Simulation summary

Crystal  System  Functional  Remark  gas-phase ΔE_el part of the activation Gibbs energy at 25 °C [kJ mol⁻¹]  Solvation contribution to the Gibbs free energy of activation (implicit solvent, 25 °C) [kJ mol⁻¹]  Zero-point vibrational energy (ZPVE) contribution to the Gibbs energy of activation at 25 °C [kJ mol⁻¹]  Thermal contribution to the activation enthalpy (excluding zero-point energy) at 25 °C [kJ mol⁻¹]  Entropic contribution (−TΔS‡) to the Gibbs free energy of activation at 25 °C [kJ mol⁻¹]
F⁻ attack on a SiH2(GeH3)-GeH3 cluster representing SiGe with Si–Ge bond rupture in aqueous medium  with 4 extra explicit water molecules and 1 M etchant, via an associative route  ωB97M-V/SMD//B3LYP-D4  this method missed its lab check; ωB97M-V's barriers for Ge and SiGe are far above those from measured etch rates  -25.7  57.8  -5.8  0.1  51.8
Sn–O bond cleavage in Sn(OH)F2-OSn(OH)3 (a cluster model of SnO2) by HF in aqueous solution  3 additional explicit H₂O, etchant at 1 mol L⁻¹, path starting with binding of the new group at the metal center  ωB97M-V/SMD//B3LYP-D4  this method missed its lab check; the metal has fewer neighbors than in many solids, so may react far more easily than its film; the metal may hold too few waters; ωB97M-V's barriers on metals are below measured ones; forms with a further bridge, which can be much lower, were left out  67.5  -3.1  -0.7  -0.5  0.2
the aqueous cleavage of the Si-N bond of Si(NH2)(OH)2-NHSiH3 (a cluster model of silicon nitride) by HF with HCl  3 further explicit waters, etchant at 1 mol/L, its parts already together, associative path  ωB97M-V/SMD//B3LYP-D4  this method missed its lab check; probably overstates the barrier, as another protonated group would leave first; rough, as its top isn't a saddle; ωB97M-V's Si-N barriers are far below those from measured etch rates  21.4  24.8  -17.2  2.1  -6.5